When barium hafnium selenide (Ba2HfSe4) (#139) is calculated with HSE06 + SOC, the intrinsic Seebeck coefficient at 600 K is -579 uV/K and the intrinsic Seebeck coefficient at 900 K is -425 uV/K.